Computed values

At the HSE03 level, the (001) surface of indium niobate (InNbO₄) (#13) (t_film = 5.1 Å) shows a computed band gap Eg of 3.85 eV.
According to HSE06@PBE, rhombohedral germanium selenide has a computed band gap Eg of 0.58 eV. In experiments on GeSe (orthorhombic, Pnma), the band gap is 1.16 eV.
At the HSE06 hybrid DFT level, ordered ScIn₀.₅Ga₀.₅O₃ (#146) shows a computed band gap Eg of 4.93 eV.
At the PBE0@PBE level, the (11-20) surface of NaHFCl (#160) (t_film = 4.1 Å) shows a computed band gap Eg of 7.41 eV.
According to PW91, ordered AgSbSe₁.₇₅S₀.₂₅ (#160) has a computed band gap Eg of 0.00 eV.
At the HSEsol level, MgO (Pm-3n) shows a computed band gap Eg of 4.35 eV. Experiment gives MgO (rock-salt, Fm-3m) a band gap of 7.8 eV (approximate).
According to GLLB-SC, BiSbS₃ (#160) has a computed band gap Eg of 0.97 eV.
At the GGA-PBE level, a slab model of the (001) surface of In₂Cd (~8 Å slab cut parallel to the {111} planes of the cubic parent structure) shows a computed band gap Eg of 0.00 eV.
According to GGA-PBEsol, the (100) surface of NiCoSi₂ (#31) (t_film = 6.3 Å) has a computed band gap Eg of 0.00 eV.
According to HSE06@PBE, indium fluoride (InF₃) (#167) has a computed band gap Eg of 6.29 eV. As measured, it has a band gap of 8.2 eV.
At the AM05 level, Zn5S4Te (I-4m2) (remark: doubtful: the pseudopotential, basis or grid may have caused an error) shows a computed band gap Eg of 0.72 eV.
At the GGA-PBEsol level, the (11-20) surface of SnCSi₆ (#160) (t_film = 3.8 Å) shows a computed band gap Eg of 0.18 eV.